## Sr8Bi4OF2 in I4/mmm, Sn substituting for Bi (14-fold site), 1 in 8
BEEF-vdW results
remark: doubtful: it includes the strain energy of another functional's geometry
substitution energy: 1.3 eV

## cadmium indate in No. 141, In-site Nb, 1-in-8 replacement
r2SCAN+D3(BJ) results
remark: doubtful
substitution energy: -1.0 eV

## Pd₇GaAs₂Te₂ in No. 139, Te-site I, 1-in-4 replacement
PBEsol results
remark: doubtful
substitution energy: 0.3 eV

## Mo₇Cr in No. 166, Cr-site W, 1-in-4 replacement
rMS-RPBEl results
remark: doubtful: it includes the strain energy of another functional's geometry
substitution energy: -0.5 eV

## Ta₇NbN₈ in No. 5, N-site C (site 4 of 4), 1-in-24 replacement
r2SCAN+D3(BJ) results
substitution energy: 1.8 eV

## TaIr₃Al₂ in No. 123, Al-site Ga, 1-in-8 replacement
PBEsol results
substitution energy: 1.0 eV

## Be₂GeSiP₄ in No. 82, P-site Sb, 1-in-16 replacement
OFR2 results
remark: doubtful: it includes the strain energy of another functional's geometry
substitution energy: 1.4 eV

## MgVI₄ in No. 166, Mg-site Ba, 1-in-4 replacement
rVV10 results
substitution energy: -1.0 eV

## Ta₂NbSiC₄ in No. 156, C-site Ge (next to 1 Nb and 3 Ta), 1-in-16 replacement
PBEsol results
substitution energy: 2.2 eV

## SnSiGe₂ in No. 115, Si-site Pb (site 2 of 2), 1-in-6 replacement
GAM results
remark: doubtful: it includes the strain energy of another functional's geometry
substitution energy: 0.7 eV

## YAgAl in No. 157, Ag-site Mg (next to 6 Al and 3 Y), 1-in-9 replacement
r²SCAN results
substitution energy: 0.8 eV

## CaBi₂TiO₆ in No. 146, Bi-site Sb (3-fold site), 1-in-6 replacement
r2SCAN+rVV10 results
remark: doubtful: it includes the strain energy of another functional's geometry
substitution energy: 0.1 eV

## HCuOF in No. 14, Cu-site Ag, 1-in-8 replacement
HSE06 results
substitution energy: 2.1 eV

## TiNi2Te3 in P21/m, Nb substituting for Ti, 1 in 4
rVV10 results
substitution energy: 0.5 eV

## Bi₄Sb₂Se₄Te₅ in No. 1, Sb-site Si (next to 4 Se and 2 Te), 1-in-4 replacement
MACE-MPA-0+D3(BJ) (machine-learned potential) results
substitution energy: 0.5 eV

## Sr2ZrAlO6 in I4/mmm, S substituting for O, 1 in 18
HSE06 results
substitution energy: 3.3 eV

## TaRuCoAl in F-43m, Si substituting for Al, 1 in 8
r²SCAN results
substitution energy: 0.4 eV

## niobium tetratelluride in No. 15, Nb-site Sn, 1-in-6 replacement
N12 results
remark: doubtful: it includes the strain energy of another functional's geometry
substitution energy: 2.4 eV

## Ta2CrFe in Fm-3m, Cu substituting for Fe, 1 in 8
r²SCAN results
substitution energy: 0.8 eV

## CaCo₂SiGe in No. 107, Si-site Sn, 1-in-5 replacement
r2SCAN+rVV10 results
substitution energy: 1.4 eV

## Ru₃Sn₇ in No. 229, Sn-site Zn (7-fold site), 1-in-28 replacement
rev-vdW-DF2 results
remark: doubtful: it includes the strain energy of another functional's geometry
substitution energy: 1.1 eV

## Zr5Ge3N in P63/mcm, C substituting for N, 1 in 4
r²SCAN results
substitution energy: 1.9 eV

## Sc₁₀In₃Te₃ in No. 189, In-site Al, 1-in-6 replacement
PET-MAD-S 1.6 (machine-learned potential) results
substitution energy: 0.1 eV

## V3CrMn in C2/c, Cd substituting for Mn, 1 in 6
r²SCAN results
substitution energy: 2.3 eV